[rev-vdW-DF2 with HSE06 band edges] MgZnSe₂ (P4̄m2, No. 115), Ga-on-Mg substitution (GaMg), ordered compound, μ_i set to the pure elements (remark: not checked against measurements): defect formation energy with E_F halfway between the VBM and CBM = 1.28 eV, favored charge state for the Fermi level at the gap center = 1 e
[HSE06 ΔSCF on r2SCAN+rVV10 geometries] adsorbate-free Y₂O₃(111) in the bixbyite structure, surface Y atom (bonded to 5 O, and to 2 O of the adsorbate; 1.1 Å below the adsorbate-free surface's top heavy atom) beside reacted acetylacetone (enol) (split into C5H7O2 (on Y) and H (on O)), coverage = 0.52/nm2 (remark: its lab check passed, but had no case like this; other products may be lower; less sure for a transition metal in a compound): yttrium 3d5/2 core-electron binding energy shift (ΔCEBE) from the same level in the substrate = 0.36 eV
[optB86b-vdW] SnSSe stacked AbC BaC on a HfSe₂ layer, its Se side down and S side up (Se-Sn-S), registry given bottom first, anions in caps, strained to a shared lattice constant a (remark: not checked against measurements): VBM relative to the vacuum level above = -6.045 eV, E_C − E_vac,top = -5.659 eV
[HSE06] α-quartz SiO₂, S-on-O substitution paired with a Ge-on-Si substitution (SO–GeSi), charge -1, spin 1/2, about C1 symmetry, nucleus: Ge with 3 O at 1.81 to 1.84 Å and 1 S at 2.39 Å, part of the defect and with the most spin (remark: a lower, rearranged state exists; the isotropic part lacks core polarization): ⁷³Ge hyperfine principal value A_1 (ordered by increasing magnitude) = -706 MHz, germanium-73 hyperfine tensor eigenvalue with the middle absolute value = -711 MHz, ⁷³Ge principal hyperfine coupling constant (largest in magnitude) = -743 MHz
[r2SCAN+rVV10//rev-vdW-DF2] solid Ti(C9H27Si4)(NMe2)3 (C9H27Si4 has SMILES C[Si](C)(C)[Si-]([Si](C)(C)C)[Si](C)(C)C), molecular crystal, R3c symmetry, primitive-cell Z = 2, hypothetical structure with the Hf analogue as template (remark: the same calculation in rev-vdW-DF2 missed its lab check on differences between like compounds): sublimation energy excluding zero-point and thermal contributions = 138.6 kJ/mol, enthalpy change on sublimation at 298 K = 135.2 kJ/mol
[HISS] m-HfO₂, La-on-Hf substitution paired with a C-on-O substitution (LaHf–CO), O site, CN = 4 (Hf), d_avg = 2.20 Å, M = 0 μB (q = -1), 1 μB (q = -2), metastable at q = -2 (remark: this method missed its lab check): transition level ε(-2/-1) measured from the VBM = 4.51 eV, transition level ε(-2/-1) measured down from the CBM = 2.06 eV
[r2SCAN on HSE06 geometries] zinc-blende GaAs (F-43m), Pd on Ga's site, charge -1, spin 1, about C3v symmetry (remark: the ground state is unsure; sensitive to the k-mesh): integrated spin density summed over all As sites = 1.06 electrons, integrated spin density summed over all Ga sites = 0.27 electrons, integrated spin density summed over all Pd sites = 0.67 electrons
[optB88-vdW//rev-vdW-DF2] AlH2(dmap) adsorbed on Al/Cu-terminated θ-CuAl2(101), dmap: 1-dimethylamino-2-propoxide (remark: the same calculation in rev-vdW-DF2 missed its lab check on binding energies; a bond is so stretched that an adsorbate may be little more than its pieces): ΔG_ads (harmonic approximation, 200 °C, 10 Pa) = -0.34 eV, ΔG_ads (harmonic approximation, 300 °C, 10 Pa) = -0.06 eV, ΔG_ads (harmonic approximation, 400 °C, 10 Pa) = 0.22 eV
[LAK on r2SCAN geometries] amorphous In-Ga-O with In:Ga = 3:1, O atom (bonded to 2 In and 1 Ga; 2.59 Å from the defect) at interstitial H (charge -1; as a hydroxyl; nearest metals In at 2.5 Å, Ga at 2.7 Å, In at 2.8 Å, In at 2.8 Å and In at 3.1 Å) (remark: such values missed their lab check; a learned potential made the glass; metals trap two of the electrons, and in HSE06 such forms are almost never as stable as charge +1): NQCC C_Q for ¹⁷O = 4.56 MHz
[PBEsol] rock-salt MgO supercell with 4 of its 16 Mg atoms replaced by Cd, one SQS supercell relaxed to zero stress, P1 symmetry, a_pc ≤ b_pc ≤ c_pc, monodomain, fixed-strain response at T = 0 K (remark: not checked against measurements; r2SCAN+rVV10 misses the rise in permittivity seen in real (Be,Mg)O films): dielectric constant along c between fields of ±1 MV/cm = 15.8, ΔP_c at 1 MV/cm = 1.31 μC/cm2, stored energy density at 1 MV/cm along the c axis = 0.66 J/cm³
[r2SCAN] an extra He atom in amorphous WN, in one cell, at the highest saddle of the easiest endless path, with nearby atoms N 1.97, N 2.00, N 2.01, N 2.10, W 2.16, W 2.44, W 2.51, W 2.72 Å away (remark: a learned potential made the glass; no mode is imaginary here, as the unstable one also moves the host): helium vibrational wavenumber in the fixed host (lowest of three modes) = 554 cm⁻¹, second-highest of the three vibrational frequencies of He in the frozen host = 619 cm⁻¹, vibration frequency of the stiffest of the three helium modes in a static host = 873 cm⁻¹
[binary-encounter-Bethe (BEB) theory on G0W0 levels//ωB97X-D3(BJ)] gaseous Ir(OMe)2, name: dimethoxoiridium (remark: not checked against measurements; a ground state's spin is unsure): total electron-impact ionization cross section Q_ion(70 eV) = 17.2 Å², total electron-impact ionization cross section Q_ion(100 eV) = 16.8 Å², total electron-impact ionization cross section Q_ion(200 eV) = 13.6 Å², total electron-impact ionization cross section Q_ion(500 eV) = 8.16 Å², total electron-impact ionization cross section Q_ion(1000 eV) = 4.99 Å²
[rev-vdW-DF2//r2SCAN+rVV10] fluorinated wurtzite ZnO(10-10), with 11.9 F per nm², ligand transfer F* + WCl6 → Cl* + WFCl5, which hands Cl to a top Zn atom (originally bonded to 4 F and 1 O), 1.34 nm² cell (remark: r2SCAN+rVV10 missed its lab check on barriers; the surface is metastable, as it has a lower form): E(TS) − E(adsorbed state) = 0.60 eV, E_TS relative to the separated reactants = 0.18 eV, E_a,rev (from the adsorbed products) = 0.82 eV, overall barrier including desorption (largest rise from any state to a later one) = 0.60 eV
[optB86b-vdW] bilayer of MoSSe (S-Mo-Se from the bottom) on MoSSe (Se-Mo-S from the bottom) sliding from AbA BcB to AbA CaC stacking, compressed along the stacking direction at 8 GPa, stacking written bottom first, anions in caps (remark: not checked against measurements): cell parameter a (kept at the isolated-layer value) = 3.225 Å, change in the electrostatic potential offset (upper vacuum plateau minus lower) = 312.6 mV, switchable out-of-plane polarization P_2D (half the absolute change in dipole per area) = 1.384 pC/m, 2D elastic tensor component C11 of one layer = 127.1 N/m, 2D elastic tensor component C12 of one layer = 28.4 N/m
[r2SCAN] interstitial O near the interface of amorphous ZrO2 on amorphous Al2O3, 1.5 Å into the amorphous Al2O3 from interface 1, bonded to 1 Al + 3 Zr at charge +2, bonded to 3 Al + 1 Zr at charge -2, Fermi level at the VBM of amorphous ZrO2, against O2 molecules (remark: one site in one model; not checked against measurements): ΔE_f, charge state 0 = 0.30 eV
[r2SCAN] Ta₂C (P3̄m1, No. 164), nitrogen trapped by the tantalum vacancy, N coordinated by 5 Ta and 1 C, host C displaced from the lattice sites (remark: rough, from a coarse k-mesh): Ω_rel = -0.6 Å^3
[r2SCAN with a full core hole] amorphous In-Zn-O with In:Zn = 1:2, O atom (neighbours Zn at 1.92 Å (which has 4 O), Zn at 1.93 Å (4 O), In at 2.08 Å (6 O)), pristine, quenched model 4, 1 eV broadening, energies calibrated against the measured ZnO peak (remark: such values missed their lab check; a learned potential made the glass): oxygen K-edge photoabsorption onset (defined by σ reaching 0.25 Mb) = 531.55 eV, normalized first moment of the O K-edge XAS spectrum over 528–548 eV = 538.35 eV, O K-edge NEXAFS peak position (1st of 3) = 534.1 eV, energy of the 2nd of 3 peaks in the O K-edge XANES = 537.8 eV, O K-edge absorption peak energy (3rd of 3 peaks) = 541.4 eV
[HSE06] monoclinic ZrO₂, Se-on-O substitution (SeO), O site, CN = 3 (Zr), d_avg = 2.09 Å, M = 0 μB (q = +2), 1 μB (q = +1), metastable at q = +2 (remark: it has rearranged away from the named sites; one charge is never the lowest (negative U); the host also self-traps holes; such energies were too low in their lab check): vertical luminescence energy for valence-band hole capture, initial defect charge +1 = 0.77 eV, vertical photoionization energy for hole emission from charge state +2 = 4.67 eV
[LAK on r2SCAN geometries] amorphous InGaZnO_x (In/Ga/Zn molar ratio 1/1/2), O atom (bonded to 2 Ga and 1 Zn; 3.52 Å from the defect) at an O vacancy with one H 4.8 Å away (charge -1; as H on metal; the missing O was bonded to 1 In and 2 Zn; the metals nearest to the vacant site are In at 1.4 Å, Zn at 2.0 Å, Zn at 2.5 Å, Zn at 3.1 Å and Zn at 3.3 Å) (remark: such values missed their lab check; a learned potential made the glass; metals trap two of the electrons, and in HSE06 such forms are almost never as stable as charge +1): NQCC C_Q for ¹⁷O = 5.12 MHz
[LC-ωPBE-D3(BJ)/SMD//B3LYP-D4] aqueous oxidation of the Si-Si bond of SiF3-SiH2CH3 (a cluster model of carbon-doped silicon) by HO2⁻, stepwise oxidative pathway, 1 M etchant, 3 added explicit waters (remark: this method missed its lab check; another path, with a much lower barrier, may be taken instead): ΔG‡ at 25 °C (maximum rise in G from the reactants or any prior minimum) = 51.3 kJ/mol, log10 of the per-bond transition state theory rate in s⁻¹ at 25 °C in 1 M etchant = 3.8
[ωB97M-V//ωB97X-D3(BJ)] encounter complex in the gas-phase protolytic reaction of Nb(CH₃O)₅ with HCl yielding Nb(CH₃O)₄Cl and CH₃OH, spin multiplicity 1 (remark: not checked against measurements): ΔH(298 K) relative to separated reactants = -29.2 kJ/mol
[PBEsol] TiSi₂ (Fddd, No. 70), random substitution of titanium by zirconium, 11.9 defects per 100 lattice sites, i.e. 36% of the Ti sublattice: electronic density of states at the Fermi energy, N(E_F) = 0.38 states/(eV atom)
[PBEsol] Ge(110) surface with all other sites capped by H, band of the symmetric Ge-B stretch of BH2 bonded to two Ge (one mode per cell) at the reacting site after the step B2H6(g) → BH3* + BH3(g) (at two bonded surface atoms (bare Ge and bare Ge)), simulation cell of 1.4 nm² (remark: the product may have lower forms): average interatomic distance in the bonds that stretch = 2.199 Å
[r2SCAN] PtAl₂ (Fm3̄m, No. 225), chlorine trapped by the aluminum vacancy, Cl with 4 Pt and 6 Al neighbors (remark: not checked against measurements; the lowest interstitial has a host atom off its site, which may take a high barrier to reach; in the undisturbed crystal it would dissolve less, bind to vacancies much more strongly and perhaps move faster): interstitial Cl–vacancy binding energy without zero-point correction (positive = attractive) = 0.63 eV, E_bind(Cl_i–vacancy) incl. ZPE (attraction positive) = 0.63 eV